Calculated properties

[r²SCAN] amorphous In-Ga-Zn-O (In:Ga:Zn = 1:2:1), O atom (bonded to 2 In and 1 Ga; 3.29 Å from the defect) at interstitial H (charge -1; as H on metal; nearest metals Ga at 1.7 Å, In at 2.1 Å, Zn at 3.5 Å, Ga at 3.6 Å and Ga at 3.8 Å) (remark: such values missed their lab check; a learned potential made the glass; usually not the lowest form at this charge; includes a lasting rearrangement of the glass): C_Q (e²qQ/h) of ¹⁷O = 5.11 MHz, asymmetry ηQ of the quadrupole coupling tensor = 0.64
[HSE06 ΔSCF] Si4O5N2/Si(001), added S atom (bonded to 1 H at 1.33 Å and 1 Si at 2.13 Å with an angle of 93°; 0.4 Å into the amorphous Si4O5N2 from the interface) at a Si dangling bond (backed by three Si, a model of the Pb1 centre) with added SH (charge 0; 0.4 Å into the Si from the interface) in a stack (remark: atoms' shifts narrowly missed their lab check; one small model of the interface): S 2p3/2 BE (vs. Si VBM, calibrated to one measured peak) = 161.45 eV
[HSE] monoclinic HfO2 (P21/c), Sr on Hf's site next to a vacancy of O, charge -1, spin 1/2, on the O site with 3 Hf at a mean 2.08 Å, about C1 symmetry, nucleus: O with 4 Hf at 2.17 to 2.28 Å, 2.18 Å from the atom with the most spin: site-projected net spin of p character (PAW sphere) = 0.022 electrons
[r²SCAN] Co occupying an Al site at the coincidence-site-lattice Σ7 (321)[-111] symmetric tilt boundary in CsCl-type NiAl, solute on the Al site 2.1 Å away from the interface plane, boundary area of 0.92 nm² per solute atom (remark: not checked against measurements): solute binding energy relative to a substitutional site in bulk NiAl, negative if bound = -0.28 eV
[rev-vdW-DF2] CN overlayer on RuAl(110) with both Al and Ru exposed, 1.01 nm² of surface per periodic cell: Φ(θ = 1.0 nm⁻²) = 5.07 eV, Bader net charge per adsorbed species (mean) at 1.0/nm² = -1.24 e, Φ(θ = 3.0 nm⁻²) = 5.64 eV, Bader net charge per adsorbed species (mean) at 3.0/nm² = -1.02 e, Φ(θ = 3.9 nm⁻²) = 5.77 eV, Bader net charge per adsorbed species (mean) at 3.9/nm² = -1.03 e
[ωB97X-D3(BJ)] gaseous TaCl4(hfac)⁺, doublet, cation of: tetrachloro(hexafluoroacetylacetonato)tantalum: largest Cl–Ta–O bond angle = 166 °, O–Ta–O angle = 75 °
[ωB97M-V//r2SCAN+rVV10 with a CCSD(T) cluster correction] hydroxylated α-cristobalite SiO2(101) with 4.9 single silanols per nm², reaction O-SbCl2* + H2S → O-SbCl(SH)* + HCl (co-reactant's ligand exchange; following O-H* + SbCl3 → O-SbCl2* + HCl; the grafted Sb is bonded to one O of the surface), cell cross-section 1.63 nm² parallel to the surface (remark: r2SCAN+rVV10 missed its lab check on barriers; a higher saddle may lie on the way): forward reaction barrier from the adsorbed state = 0.94 eV, ETS relative to separated reactants = 0.50 eV, barrier for the back reaction of the adsorbed products = 0.29 eV, overall activation energy, largest rise from any state to a later one, with desorption included = 0.94 eV
[HISS] missing oxygen atom with 2 added hydrogen atoms near the GaN(0001)/Al2O3 interface, a-Al2O3/GaN(0001) Ga-face, interface 1, 2.7 Å into the a-Al2O3 (remark: one site in one model; includes a wider rearrangement of the stack; a lower structure may be missing; not checked against measurements): energy required to remove 2 H as free atoms, with the charge staying at +2 = 3.25 eV, dissociation energy into 2 free H atoms, Fermi level at midgap of GaN = 3.25 eV
[HSE06//r2SCAN+rVV10] a single In adatom on bare monoclinic ZrO2(-111) (remark: the same calculation in r2SCAN+rVV10 missed its lab check on barriers): minimum activation energy for surface diffusion by hopping = 0.282 eV, Ea for hopping along the second-fastest diffusion direction = 0.315 eV
[RPBE ΔSCF on r2SCAN+rVV10 geometries] clean Cu(100) surface, surface Cu atom (bonded to 8 Cu, and to Cl of the adsorbate; level with the adsorbate-free surface's top heavy atom; one of 8 alike) beside reacted Cl2 (split into 2 × Cl (on Cu)), surface concentration Γ = 0.99 nm⁻² (remark: other products may be lower): Cu 2p3/2 core-level binding energy relative to EF (calibrated against one experimental peak) = 932.53 eV, Cu 2p3/2 CLS relative to the substrate component = -0.28 eV
[rev-vdW-DF2//r2SCAN+rVV10] bare GaAs(110), etch step *GaCl + Cl2(g) → *GaCl-Cl + Cl (on 1 As), where Cl is shared with Ga (Cl2 splitting its Cl-Cl bond; once the site has reacted with 1 Cl2), 1.35 nm² cell (remark: not checked against measurements): energy change on adsorption of the intact reactant (negative if bound) = -0.69 eV, energy of the product state with respect to the non-interacting reactants = -2.19 eV
[PBEsol on r2SCAN geometries] tungsten carbide (P-6m2, hexagonal), rhodium diffusion via vacancies, substituting for C, as a complex with a vacant C site (remark: not checked against measurements; an upper bound; activation energies built on it missed their lab check): migration energy in the (001) plane = 3.67 eV, upper-bound activation energy for migration in three dimensions = 5.15 eV, peak energy of the highest impurity–vacancy exchange step, measured from the most strongly bound impurity–vacancy pair = 1.18 eV